| Compound | Case | Functional | Remark | Defect level (+2/+1) above E_V of 4H-SiC [eV] |
|---|---|---|---|---|
| C vacancy near the interface of SiO2 on the (0001) and (000-1) faces of 4H-SiC | 1.3 Å into the 4H-SiC from interface 1, the Si face, (0001), of 4H-SiC against SiO2, at a site bonded to 4 Si | r2SCAN | one site in one model; the defect moves or rebonds away from this site; the same calculation in HSE06 missed its lab check | 1.05 |